Simulation summary

With GGA-PBE, we obtain for Na4H3I (space group No. 221) (remark: doubtful: the cell and its end members may not have kept one structure) a formation energy referenced to the Fm-3m phases of NaI and NaH of 214.9 meV atom⁻¹.
Calculations on Na2HI (space group No. 123) with GGA-PBE (remark: doubtful: the cell and its end members may not have kept one structure) yield a formation energy referenced to the Fm-3m phases of NaI and NaH of 194.8 meV atom⁻¹.